| formula | space group | case | method | IP [eV] |
|---|---|---|---|---|
| ordered Sn0.5Ge0.5 | F-43m | (110) facet, 4.4 Å slab, dangling bonds saturated with H | DFT-LDA | 5.00 |